DFT results

Compound  Symmetry  System  Theory  Remark  Result
La,Ta-codoped polar orthorhombic Hf0.5Zr0.5O2 (Pca2₁) with 3.12% La and 3.12% Ta on the cation sites  -  stress-free, one SQS (Hf15Zr15LaTaO64), homogeneous switching, polar layers become spacers and spacers become polar  r2SCAN+rVV10  not checked against measurements; another path to the same state is lower  activation barrier for ferroelectric switching 82.5 meV per formula unit
amorphous InGaZnO4 capped with amorphous SiO2  -  model's 5 O atoms bonded to one Ga, one Si and one Zn in the amorphous SiO2 in a stack  PBEsol on HSE06 geometries  atoms' shifts narrowly missed their lab check; one small model of the interface; includes this model's interface dipole  average initial-state O 1s core-level shift relative to the mean binding energy inside the amorphous InGaZnO4 0.06 eV; min. initial-state O 1s CLS (vs. a-InGaZnO4 interior average) -0.38 eV; O 1s ΔBE_max (initial state, vs. a-InGaZnO4 interior mean) 0.70 eV
a-C:H network whose H atomic fraction is 36% (represented by C96H54)  -  one CO2 molecule, site of lowest insertion energy in one supercell, nearest atom of the unperturbed glass 2.25 Å from its center, tightest contact O–H 2.31 Å, thermal motion neglected  r2SCAN+rVV10  the glass is a bond-switching model; for the intact gas, which may also react with the glass  total Bader charge of the molecule -0.06 e; max. bond length (molecule) 1.169 Å; largest shift in position of a host atom 0.28 Å; glass strain energy 0.05 eV
aqueous Si-Si cleavage reaction between HF and the SiH2(OH)-SiF3 cluster model of silicon  -  3 additional explicit water molecules, 1 M etchant, associative mechanism  ωB97M-V/C-PCM//B3LYP-D4  this method missed its lab check  Gibbs energy change ΔG for forming the prereaction complex from the separated reactants at 25 °C 23.0 kJ/mol; ΔG(separated reactants → TS1) for Si-F formation with 2 H transfers at 25 °C 42.4 kJ/mol; relative Gibbs energy of intermediate 1 (adduct, 25 °C, separated reactants = 0) 26.0 kJ/mol; free energy of the Si–Si cleavage transition state TS2 at 25 °C relative to the reactants at infinite separation 40.5 kJ/mol; Gibbs energy of the 2nd intermediate with respect to the infinitely separated reactants at 25 °C (bond ruptured, new group attached to the centre) 28.1 kJ/mol; G_rel of TS3 (Si–O formation + H transfer, 25 °C, zero at isolated reactants) 24.8 kJ/mol
carbon outdiffusion at the rhodium (100) surface  -  1.7 C/nm², most stable site at 2.15–4.3 Å depth → most stable site at depth ≤ 2.15 Å  r2SCAN+rVV10 on rescaled rev-vdW-DF2 geometries  -  overall activation barrier E_a (not ZPE-corrected) 1.75 eV
adsorbed SiHN(C(CH3)(NCH3))(CH3) on the (0001) surface of ruthenium  -  -  optB88-vdW//rev-vdW-DF2  the same calculation in rev-vdW-DF2 missed its lab check  formation energy w.r.t. CH4(g) + NH3(g) + SiH4(g) + H2(g) 1.11 eV
reaction Mo((CH3)3CN)2* → Mo(CH3C(CH2)(CH3)N)((CH3)3CN)* + H* on Mo/N-terminated β-Mo2N(001)  -  -  harmonic transition-state theory on optB88-vdW//rev-vdW-DF2  the same calculation in rev-vdW-DF2 missed its lab check on barriers; the program warned about an electronic state  log10 of the forward rate constant in s⁻¹ at 200 °C 4.5; log10 of the forward rate constant in s⁻¹ at 300 °C 5.9; log10 of the forward rate constant in s⁻¹ at 400 °C 6.9; log₁₀(k_−1/s⁻¹), reverse step, per site with θ = 1 for each reacting adsorbate, T = 300 °C 5.3
interstitial O in amorphous In-Ga-Zn oxide (In:Ga:Zn = 1:2:1)  -  at a site where it rests at charge 0 as a peroxide ion, with O bonded to Zn at 2.03 Å, In at 2.17 Å, and O bonded to In at 2.18 Å, In at 2.25 Å, In at 2.52 Å  HISS  a learned potential made the glass; not checked against measurements, and a related check on crystals missed; a single hole may be bound too weakly; one site in one model  (0/-) thermodynamic transition level below the conduction band edge 1.79 eV; (-/2-) thermodynamic transition level below the conduction band edge 2.01 eV; acceptor ionization energy (0/-) 1.84 eV; (-/2-) thermodynamic transition level above the valence band edge 1.62 eV
[Ru(OH)3(H2O)3]+ in aqueous media  -  octahedral structure, 2S + 1 = 3  B3LYP-D4/C-PCM with 12 explicit outer waters  -  average Ru–OH bond length 1.931 Å; average ruthenium–water bond length 2.085 Å; average number of HBs donated to the outer solvating waters 8; average number of hydrogen bonds accepted from outer-sphere water molecules 4
Al2Pt  Fm-3m, cubic  C1 (fluorite) structure, fully relaxed tensile deformation in the [110] direction  DFT (r2SCAN)  not checked against measurements; approximate; only a few wavevectors were tested  soft-phonon-limited theoretical strength (true stress) 23.9 GPa; tensile engineering strain at first instability 17.5 %
reaction Ni(dmap)2* + H* → Ni(dmap)* + Hdmap* on Ni(111)  -  Hdmap: 1-dimethylamino-2-propanol, dmap: 1-dimethylamino-2-propoxide  rev-vdW-DF2  the saddle is only one stage's, and another may be higher; DFT didn't follow the whole path  Ni-O bond length in the transition state (breaking bond) 1.96 Å; transition-state O–H distance for the bond being formed 1.44 Å; imaginary frequency of the transition state (magnitude, rigid slab) 1118 cm^-1; transition-state net Bader charge of the adsorbate -0.17 e; ΔZPE‡ (forward) -0.09 eV
hydroxyl-terminated α-Al2O3(0001) (bridging OH, 15.3 nm⁻²)  -  ordered monolayer of the silanetriol C4H12O3Si (O-H* + R-Si(OH)3 → O-Si(OH)2R* + H2O, R = butyl), coverage 3.41 molecules nm⁻², 2 per surface cell  rev-vdW-DF2  not checked against measurements; the silanes aren't cross-linked  reaction energy per molecule relative to the uncoated surface and gas-phase molecules (negative = favorable) -0.75 eV; area-normalized reaction energy with respect to the uncoated substrate and the vapor (negative values favorable) -2.5 eV/nm²